Calculations on PbZn2CdSSe3 (space group Pmm2) with r²SCAN (remark: doubtful: the cell and its end members may not have kept one structure) yield a mixing energy relative to PbCd3SSe3 and PbZn3SSe3 in the Pmm2 structure of 13.64 meV/atom.
Calculations on a neutral Zr_{Sc} center in Sc-Zr-Ga compound Sc2ZrGa9 (space group P4/mmm, no. 123) (24-atom supercell, referenced to the pure elements) with HSE (remark: doubtful: it includes the strain energy of another functional's geometry) yield a formation enthalpy of 0.0 eV.
With DD-r2SCANH, we obtain for the indium aluminum oxide InAlO3 (space group Cmc2_1, no. 36) an optical transition energy (median) of 13.23 eV.
Calculations on the Co-Ni-Cu compound CoNiCu3 (space group R3m, no. 160) with AM05 yield a net magnetic moment μ of 0.3 μ_B/atom.
With AM05, we obtain for the (001) facet of vanadium niobium oxide VNbO4 (space group C2/m, no. 12) (18.7 Å thick film) a DOS within ~0.2 eV of E_F of 0.585 states/eV per atom, a spin polarization near the Fermi level of 99.71 % and a maximum atom-resolved spin moment of 1.774 μ_B.
Calculations on a Ga_{B} center (site 3 of 3) in gadolinium boride GdB4 (space group P4/mbm, no. 127) (sublattice concentration 1/32) with GAM yield a DOS within ~0.4 eV of E_F of 0.366 states/eV per atom, a spin polarization near the Fermi level of -65.66 %, a total spin magnetic moment of the cell of 55.07 μ_B and a maximum atom-resolved spin moment of 6.693 μ_B.
With HSE, we obtain for a neutral Ge_{W} center in TaWGe2Si2 (space group P4/mmm, no. 123) (24-atom simulation cell) a DOS within ~0.4 eV of E_F of 0.252 states/eV per atom.
Calculations on the Sc-Fe-Ga compound Sc3Fe8Ga (space group R3m, no. 160) with HSE12 yield a DOS within ~0.4 eV of E_F of 0.357 states/eV per atom, a spin polarization near the Fermi level of -36.28 % and a maximum atom-resolved spin moment of 3.157 μ_B.
Calculations on a neutral v_{Ga} center in Ba-Ga compound BaGa (space group I4/mmm, no. 139) (64-atom simulation cell) with r²SCAN (remark: doubtful: the cells may differ in a second way, such as a distortion that only some of them made, so their differences needn't come from the stated change) yield a DOS within ~0.4 eV of E_F of 0.642 states/eV per atom.
Calculations on a Te_{Se} center (site 2 of 6) in hafnium zirconium tantalum selenide HfZrTaSe6 (space group P3m1, no. 156) (sublattice concentration 1/24) with DFT-LDA yield a DOS within ~0.4 eV of E_F of 0.322 states/eV per atom.
Calculations on Ti3Pd4In2 (space group P-3m1) with r²SCAN yield a DOS within ~0.2 eV of E_F of 0.771 states/eV per atom, a spin polarization near the Fermi level of 15.43 % and a maximum atom-resolved spin moment of 0.893 μ_B.
With MACE-MPA-0 (machine-learned potential), we obtain for the ytterbium copper antimonide YbCuSb2 (space group P4/nmm, no. 129) a V/N of 24 Å^3/atom.